Relaxed structures from a DFT study of B on C's site next to Cl on C's site in SiC (P63mc); 4H polytype

They can include metastable forms, forms that only their symmetry keeps from distorting, and reference structures, such as a clean host or a free molecule. Many lattices were held, and may come from another functional. Learned potentials proposed many of the starting structures, and made any amorphous part.

A supercell with the defect (1 B, 46 C, 1 Cl and 48 Si atoms, charge -1, net moment 1 μB), relaxed in r2SCAN:
96
Lattice="9.2337 5.3311 0 -9.2337 5.3311 0 0 5.3311 10.0772" pbc="T T T"
Si 1.538 2.67 0.012
Si -6.11 5.316 0.008
Si -3.027 5.33 0.038
Si -0.048 5.335 0.036
Si 3.033 5.32 0.011
Si -4.639 7.965 0.006
Si -1.545 7.997 0.011
Si 1.564 7.972 0.007
Si 4.616 7.993 0.011
Si 5.865 5.16 0.103
Si 0.267 10.511 0.118
Si -1.537 3.331 0.246
C 1.533 2.663 1.896
C -6.153 5.33 1.892
C 3.051 5.325 1.892
B 6.157 5.33 1.926
C -3.111 5.362 1.923
C 0.033 5.358 1.918
C -4.646 7.976 1.889
C -1.52 7.97 1.894
C 1.553 7.998 1.89
C 4.606 8.023 1.894
C 0.047 10.648 1.92
C -1.527 2.668 1.96
Si -0.001 1.775 2.532
Si 1.536 4.449 2.527
Si 4.581 4.422 2.536
Si -4.621 4.459 2.527
Si -1.535 4.48 2.469
Si -6.162 7.095 2.525
Si -3.096 7.12 2.523
Si 0.024 7.107 2.525
Si 3.085 7.098 2.521
Si 6.151 7.136 2.54
Si -1.514 9.749 2.532
Si 1.578 9.758 2.541
C -1.536 4.442 4.393
C 1.543 4.432 4.413
C -6.161 7.099 4.418
C -3.093 7.128 4.404
C 0.019 7.12 4.407
C 3.081 7.099 4.416
C 6.152 7.126 4.441
C -4.636 9.762 4.439
C -1.518 9.772 4.425
C 1.549 9.767 4.425
C 4.611 9.769 4.412
C 0.004 12.433 4.423
Si -3.067 5.34 5.005
Si -0.009 5.335 5.007
Si 3.073 5.324 5.044
Si -7.696 7.993 5.04
Si -4.626 7.997 5.037
Si -1.535 7.992 5.023
Si 1.547 7.991 5.036
Si 4.616 7.997 5.042
Si 7.694 8.011 5.023
Si -3.077 10.665 5.019
Si 0.004 10.659 5.045
Si 3.082 10.659 5.042
C 0.051 5.304 6.91
C -4.62 7.99 6.923
C -1.538 8.049 6.919
C 1.538 7.991 6.926
C 4.605 7.99 6.927
C 6.103 10.634 6.908
C -6.154 10.659 6.934
C -3.077 10.664 6.918
C 0.003 10.666 6.929
C 3.067 10.656 6.926
C -1.534 13.339 6.918
C 1.543 13.323 6.931
Si -1.54 6.218 6.979
Si 6.143 8.87 7.54
Si 4.597 11.548 7.545
Si -1.541 11.561 7.55
Si 1.549 6.216 7.553
Si -6.154 8.882 7.559
Si -3.087 8.892 7.555
Si 0.006 8.894 7.559
Si 3.074 8.883 7.561
Si -4.612 11.547 7.559
Si 1.533 11.55 7.565
Si 0.007 14.211 7.55
Cl -1.518 6.227 9.419
C 6.136 8.845 9.426
C -3.135 8.89 9.426
C 0.06 8.9 9.427
C -1.538 11.596 9.428
C 4.572 11.553 9.429
C 1.568 6.22 9.456
C -6.152 8.882 9.453
C 3.069 8.88 9.455
C -4.604 11.545 9.452
C 1.523 11.554 9.457
C 0.013 14.195 9.456

A supercell with the defect (1 B, 46 C, 1 Cl and 48 Si atoms, charge -1, net moment 1 μB), relaxed in HSE06:
96
Lattice="9.2337 5.3311 0 -9.2337 5.3311 0 0 5.3311 10.0772" pbc="T T T"
Si 1.538 2.671 0.012
Si -6.109 5.316 0.007
Si -3.029 5.331 0.037
Si -0.047 5.336 0.035
Si 3.033 5.32 0.01
Si -4.639 7.965 0.005
Si -1.545 7.997 0.011
Si 1.564 7.971 0.006
Si 4.615 7.993 0.011
Si 5.864 5.16 0.101
Si 0.267 10.511 0.118
Si -1.537 3.332 0.246
C 1.533 2.662 1.897
C -6.154 5.33 1.892
C 3.051 5.325 1.892
B 6.156 5.329 1.927
C -3.11 5.361 1.923
C 0.033 5.357 1.918
C -4.646 7.976 1.889
C -1.52 7.969 1.895
C 1.553 7.998 1.89
C 4.606 8.023 1.894
C 0.048 10.647 1.921
C -1.527 2.669 1.962
Si -0.002 1.775 2.533
Si 1.536 4.448 2.526
Si 4.579 4.421 2.538
Si -4.621 4.458 2.526
Si -1.535 4.481 2.472
Si -6.163 7.095 2.525
Si -3.096 7.12 2.523
Si 0.025 7.106 2.526
Si 3.085 7.097 2.521
Si 6.15 7.138 2.54
Si -1.513 9.748 2.532
Si 1.578 9.758 2.543
C -1.536 4.443 4.396
C 1.544 4.431 4.412
C -6.161 7.098 4.418
C -3.092 7.127 4.406
C 0.018 7.12 4.408
C 3.081 7.098 4.416
C 6.152 7.126 4.441
C -4.636 9.762 4.44
C -1.517 9.773 4.424
C 1.549 9.767 4.426
C 4.609 9.768 4.411
C 0.005 12.433 4.423
Si -3.069 5.338 5.003
Si -0.006 5.334 5.006
Si 3.073 5.324 5.045
Si -7.696 7.993 5.039
Si -4.626 7.996 5.037
Si -1.535 7.995 5.021
Si 1.547 7.99 5.036
Si 4.616 7.997 5.041
Si 7.694 8.012 5.023
Si -3.077 10.665 5.018
Si 0.004 10.659 5.045
Si 3.081 10.658 5.042
C 0.05 5.304 6.909
C -4.62 7.99 6.924
C -1.538 8.049 6.918
C 1.539 7.991 6.926
C 4.604 7.99 6.927
C 6.103 10.634 6.908
C -6.154 10.659 6.934
C -3.077 10.664 6.917
C 0.003 10.667 6.929
C 3.066 10.656 6.926
C -1.534 13.339 6.918
C 1.543 13.323 6.931
Si -1.54 6.218 6.98
Si 6.143 8.87 7.539
Si 4.596 11.548 7.544
Si -1.541 11.56 7.549
Si 1.549 6.216 7.553
Si -6.154 8.883 7.559
Si -3.087 8.893 7.554
Si 0.006 8.894 7.559
Si 3.074 8.883 7.561
Si -4.612 11.547 7.558
Si 1.533 11.55 7.565
Si 0.007 14.211 7.55
Cl -1.517 6.225 9.422
C 6.136 8.845 9.425
C -3.136 8.891 9.426
C 0.06 8.901 9.427
C -1.538 11.595 9.428
C 4.572 11.553 9.428
C 1.569 6.22 9.456
C -6.152 8.882 9.454
C 3.07 8.881 9.455
C -4.604 11.546 9.451
C 1.523 11.555 9.456
C 0.014 14.195 9.455

A supercell with the defect (1 B, 46 C, 1 Cl and 48 Si atoms, charge -1, net moment 1 μB), relaxed in PBEsol:
96
Lattice="9.2337 5.3311 0 -9.2337 5.3311 0 0 5.3311 10.0772" pbc="T T T"
Si 1.541 2.673 0.014
Si -6.12 5.316 0.009
Si -3.059 5.347 0.025
Si 3.042 5.321 0.013
Si -0.018 5.351 0.023
Si -4.64 7.976 0.007
Si -1.547 7.994 0.013
Si 1.565 7.983 0.008
Si 4.611 7.995 0.012
Si 5.833 5.139 0.115
Si 0.305 10.489 0.134
Si -1.536 3.255 0.215
C 1.533 2.661 1.897
C -6.151 5.333 1.892
C 0.02 5.349 1.906
C 3.049 5.326 1.893
B 6.162 5.336 1.933
C -3.098 5.353 1.911
C -4.645 7.975 1.889
C -1.521 7.969 1.896
C 1.549 7.994 1.891
C 4.603 8.024 1.894
C 0.042 10.652 1.929
C -1.53 2.683 1.955
Si -0.003 1.772 2.533
Si 1.535 4.447 2.522
Si 4.581 4.423 2.532
Si -4.62 4.459 2.522
Si -1.536 4.482 2.499
Si -6.161 7.094 2.527
Si -3.094 7.118 2.52
Si 0.022 7.103 2.525
Si 3.082 7.095 2.521
Si 6.147 7.14 2.543
Si -1.511 9.751 2.533
Si 1.578 9.758 2.535
C -1.536 4.445 4.405
C 1.543 4.431 4.41
C -6.16 7.098 4.418
C -3.089 7.123 4.406
C 0.014 7.116 4.41
C 3.081 7.098 4.415
C 6.153 7.128 4.44
C -4.636 9.76 4.436
C -1.517 9.772 4.427
C 1.55 9.765 4.422
C 4.611 9.767 4.409
C 0.003 12.435 4.421
Si -3.076 5.339 5.007
Si 0.001 5.334 5.01
Si 3.075 5.325 5.042
Si -7.695 7.992 5.039
Si -4.626 7.996 5.036
Si -1.535 7.996 5.02
Si 1.547 7.99 5.034
Si 4.614 7.996 5.041
Si 7.695 8.007 5.027
Si -3.079 10.664 5.015
Si 0.008 10.66 5.043
Si 3.081 10.659 5.04
C 0.047 5.305 6.911
C -4.618 7.992 6.924
C -1.538 8.045 6.919
C 1.538 7.993 6.925
C 4.603 7.991 6.925
C 6.107 10.635 6.909
C -6.155 10.659 6.931
C -3.078 10.666 6.915
C 0.004 10.668 6.928
C 3.068 10.657 6.924
C -1.534 13.336 6.919
C 1.544 13.325 6.929
Si -1.54 6.218 7.036
Si 6.143 8.868 7.54
Si 4.596 11.549 7.544
Si 1.55 6.218 7.552
Si -6.155 8.885 7.558
Si -3.087 8.898 7.551
Si 0.007 8.899 7.556
Si 3.074 8.886 7.561
Si -4.615 11.549 7.552
Si -1.541 11.555 7.55
Si 1.536 11.552 7.56
Si 0.007 14.209 7.551
Cl -1.521 6.246 9.426
C 6.141 8.836 9.421
C -6.15 8.885 9.45
C -3.131 8.902 9.434
C 0.055 8.911 9.433
C -4.613 11.552 9.448
C -1.539 11.577 9.438
C 4.57 11.562 9.426
C 1.571 6.231 9.451
C 3.067 8.884 9.452
C 1.53 11.561 9.453
C 0.006 14.187 9.45

A supercell with the defect (1 B, 46 C, 1 Cl and 48 Si atoms, charge -1, net moment 1 μB), relaxed in RPBE:
96
Lattice="9.2337 5.3311 0 -9.2337 5.3311 0 0 5.3311 10.0772" pbc="T T T"
Si 1.541 2.672 0.013
Si -6.117 5.316 0.009
Si -3.049 5.341 0.029
Si -0.026 5.345 0.027
Si 3.04 5.32 0.012
Si -4.639 7.974 0.007
Si -1.546 7.995 0.013
Si 1.565 7.98 0.007
Si 4.612 7.994 0.012
Si 5.842 5.145 0.113
Si 0.293 10.496 0.129
Si -1.536 3.288 0.228
C 1.533 2.661 1.898
C -6.152 5.332 1.892
C 3.05 5.326 1.893
B 6.161 5.334 1.933
C -3.103 5.356 1.915
C 0.025 5.351 1.911
C -4.645 7.975 1.889
C -1.521 7.969 1.896
C 1.55 7.995 1.891
C 4.604 8.023 1.894
C 0.043 10.651 1.927
C -1.529 2.675 1.958
Si -0.002 1.772 2.533
Si 1.536 4.447 2.524
Si 4.582 4.423 2.532
Si -4.62 4.459 2.524
Si -1.536 4.48 2.489
Si -6.161 7.094 2.527
Si -3.094 7.119 2.521
Si 0.023 7.104 2.526
Si 3.083 7.096 2.521
Si 6.147 7.138 2.542
Si -1.513 9.75 2.533
Si 1.577 9.758 2.536
C -1.537 4.443 4.4
C 1.543 4.431 4.411
C -6.161 7.098 4.418
C -3.091 7.125 4.406
C 0.016 7.118 4.409
C 3.081 7.098 4.415
C 6.152 7.127 4.44
C -4.636 9.761 4.436
C -1.517 9.772 4.426
C 1.549 9.766 4.423
C 4.611 9.768 4.41
C 0.003 12.434 4.422
Si -3.073 5.339 5.007
Si -0.003 5.334 5.01
Si 3.074 5.324 5.043
Si -7.695 7.992 5.039
Si -4.626 7.996 5.036
Si -1.535 7.995 5.022
Si 1.547 7.991 5.035
Si 4.614 7.996 5.041
Si 7.695 8.008 5.025
Si -3.079 10.664 5.015
Si 0.006 10.659 5.044
Si 3.081 10.659 5.041
C 0.05 5.304 6.912
C -4.618 7.991 6.923
C -1.538 8.049 6.92
C 1.538 7.992 6.925
C 4.603 7.991 6.926
C 6.104 10.633 6.91
C -6.154 10.659 6.932
C -3.078 10.666 6.915
C 0.004 10.668 6.929
C 3.067 10.657 6.925
C -1.534 13.337 6.918
C 1.544 13.324 6.93
Si -1.54 6.218 7.01
Si 6.143 8.868 7.54
Si 4.596 11.549 7.545
Si -1.541 11.557 7.55
Si 1.55 6.218 7.552
Si -6.154 8.884 7.558
Si -3.088 8.896 7.552
Si 0.007 8.898 7.557
Si 3.074 8.885 7.561
Si -4.614 11.548 7.554
Si 1.536 11.551 7.562
Si 0.007 14.209 7.551
Cl -1.52 6.242 9.424
C 6.141 8.839 9.422
C -3.134 8.897 9.43
C 0.058 8.906 9.43
C -4.61 11.549 9.449
C -1.538 11.583 9.434
C 4.571 11.56 9.427
C 1.571 6.229 9.452
C -6.151 8.884 9.45
C 3.068 8.883 9.453
C 1.528 11.558 9.454
C 0.008 14.188 9.451
